First-principles data

Q: What does optPBE-vdW give for cubic AlCo3 (space group Fm-3m, cubic)?
A: The average volume per atom is 11.4 A^3/atom.